Within r²SCAN+D3(BJ), BSe2Ta2 in R-3m, #166 is found to have a density of states within about 0.2 eV of the Fermi level of 0.301 states/eV per atom. Within r²SCAN+rVV10, a (101)-oriented surface of Al5AuRu4 in P4/mmm, #123 (8.9 Å film) is found to have a density of states within about 0.2 eV of the Fermi level of 0.541 states/eV per atom. The (100) surface of MoCoNi2Si5 in I-4m2 (5.6 Å film) was studied in DFT-PBEsol, where its density of states within about 0.2 eV of the Fermi level equals 0.702 states/eV per atom. The (100) surface of HfNbAu in P4/nmm (5.1 Å film) was studied in MS0, where its density of states within about 0.2 eV of the Fermi level equals 1.040 states/eV per atom.